DFT results

r2SCAN gives Ru2ZrSb (I4/mmm) a formation enthalpy of -0.49 eV/atom. vdW-DF-cx predicts that PbMgGe2Cl14 (P-31c) has a formation enthalpy of -1.14 eV/atom. r2SCAN gives CuRhTa₂S₄ (P1̄) (NSP calculation) a formation enthalpy of -0.83 eV/atom. PBEsol predicts that LaPdSi (I4₁md) has a formation enthalpy of -0.95 eV/atom. r2SCAN gives ScIn2 (I41/amd) a formation enthalpy of -0.46 eV/atom. r2SCAN predicts that ThOsIrSiP (P4/nmm) has a formation enthalpy of -1.04 eV/atom. r2SCAN gives PaCo₃ (Pm3̄m) a formation enthalpy of -0.14 eV/atom. r2SCAN predicts that Ra₂Pd₂CuTl (Cm) has a formation enthalpy of -0.32 eV/atom.